Calculated properties

Calculations on the (010) Pt2Pd3Sb surface (Cmmm) with r2SCAN meta-GGA yield an electron work function of 4.6 eV.